Computed values

Calculations on a Zn atom (bonded to 4 O; 2.66 Å from the defect) at an O vacancy holding one H (charge -1; as H on metal; the missing O was bonded to 2 In and 2 Zn; nearest metals Zn at 1.8 Å, In at 2.3 Å, In at 2.4 Å, Zn at 2.7 Å and Zn at 3.6 Å) in indium zinc oxide (amorphous, 1 In per 5 Zn) with DFT (r2SCAN) (remark: not checked against measurements; a learned potential made the glass; it may ionize in a larger cell; metals trap two of the electrons, and in HSE06 such forms are almost never as stable as charge +1; without the cell's charged background, about 0.2 eV higher per unit of positive charge; with the core hole its sign may differ) yield an initial-state zinc 1s core-electron binding energy minus its mean value in the film without defects of -0.07 eV and a ΔE_B(Zn 1s, initial state) with respect to the same site in the defect-free cell of -0.06 eV.

Calculations on a Zn atom (bonded to 4 O; 3.20 Å from the defect) at an O vacancy with one H 2.6 Å away (charge -1; as H on metal; the missing O was bonded to 1 Ga and 2 Zn; the metals nearest to the vacant site are Zn at 1.4 Å, Zn at 1.5 Å, Zn at 1.8 Å, Ga at 2.5 Å and Zn at 2.9 Å) in gallium zinc oxide (amorphous, 1 Ga per 5 Zn) with DFT (r2SCAN) (remark: not checked against measurements; a learned potential made the glass; it may ionize in a larger cell; metals trap two of the electrons, and in HSE06 such forms are almost never as stable as charge +1; without the cell's charged background, about 0.2 eV higher per unit of positive charge; with the core hole its sign may differ) yield an initial-state zinc 1s core-electron binding energy minus its mean value in the film without defects of -0.28 eV and a ΔE_B(Zn 1s, initial state) with respect to the same site in the defect-free cell of -0.14 eV.

With DFT (r2SCAN), we obtain for a Zn atom (bonded to 3 O; to 4 O without the defect; 1.54 Å from the defect) at an O vacancy (charge 0; the missing O was bonded to 2 Ga and 2 Zn; nearest metals Ga at 1.5 Å, Zn at 1.5 Å, Ga at 1.9 Å, Zn at 2.9 Å and Ga at 3.5 Å) in amorphous Ga-Zn oxide (Ga:Zn = 1:2) (remark: not checked against measurements; a learned potential made the glass; with the core hole its sign may differ) an initial-state zinc 1s core-electron binding energy minus its mean value in the film without defects of 0.89 eV and a ΔE_B(Zn 1s, initial state) with respect to the same site in the defect-free cell of 0.22 eV.